DFT results

## aqueous cleavage of the Si-F bond of Si(OSiH3)2(OH)-F (a cluster model of fluorinated SiO2) by OH⁻, extra explicit waters: 3, etchant: 1 M, mechanism: associative, path: alternative to the lowest found
ωB97M-V/SMD//B3LYP-D4 results
remark: this method missed its lab check
Δ‡G at 25 °C (greatest increase from the reactants or any preceding local minimum): 66.1 kJ/mol

## the aqueous cleavage of the Ge-O bond of Ge(OH)3-OH by HF with H3O⁺, 3 further explicit waters, etchant at 1 mol/L, its parts already together, associative path
ωB97M-V/C-PCM//B3LYP-D4 results
remark: this method missed its lab check
Δ‡G at 25 °C (greatest increase from the reactants or any preceding local minimum): 42.4 kJ/mol
per-bond log10 TST rate (rate in s⁻¹) for 1 M preassociated etchant at T = 25 °C: 5.4

## the aqueous cleavage of the Si-Si bond of Si(OH)3-SiH3 (a cluster model of silicon) by H2F3⁻, 3 further explicit waters, etchant at 1 mol/L, associative path
DLPNO-CCSD(T)/CBS//B3LYP-D4 plus ωB97M-V/SMD solvation results
remark: this method missed its lab check
Δ‡G at 25 °C (greatest increase from the reactants or any preceding local minimum): 57.5 kJ/mol
log10 of the Eyring rate constant per bond (s⁻¹) at 25 °C and 1 M etchant: 2.7

## cleavage of the Si–O bond by H2SO4 in water for the Si(OH)3-OSi(OH)3 cluster model of SiO2, 3 more waters included explicitly, 1 mol dm⁻³ etchant with its components already associated, proceeds associatively, not by the lowest path found
r2SCAN-D4/SMD//B3LYP-D4 results
remark: this method missed its lab check
Δ‡G at 25 °C (greatest increase from the reactants or any preceding local minimum): 70.1 kJ/mol